First-principles data

According to PBEsol at r2SCAN's lattice, the Zr$_{Hf}$–N$_{i}$ complex in monoclinic hafnium oxide (P2$_{1}$/c, #14) (charge state +3, C1 symmetry) (remark: the structure may be metastable in r2SCAN) has a mean N–O distance over 3 neighbors of the defect N atom in a 96-site cell with one k-point of 1.423 angstrom. According to DFT-r2SCAN, the N$_{O}$–V$_{Ga}$ complex in β-gallium oxide (net charge +3, Ga and O sites with coordination numbers 4 and 3 respectively, near-Cs geometry of C1 symmetry) (remark: the defect's name may not fit its relaxed structure) has a ⟨d(N–O)⟩ over 3 O neighbors of the defect N of 1.339 angstrom and a total magnetic moment (spin contribution) of 1 Bohr magnetons. According to PBEsol at r2SCAN's lattice, the N$_{i}$ defect in monoclinic HZO (HfZrO$_{4}$) (Pc, #7) (polar orthorhombic phase, alternating Hf and Zr (001) layers, charge state +3, C1 symmetry) has a ⟨d(N–O)⟩ over 3 O neighbors of the defect N of 1.422 angstrom. At the HSE06 at r2SCAN's lattice level, N on O's site next to a vacancy of Al in θ-Al2O3 (C2/m) (charge +3, at a 3-fold site of O, Cs symmetry) shows a ⟨d(N–O)⟩ over 3 O neighbors of the defect N of 1.320 angstrom.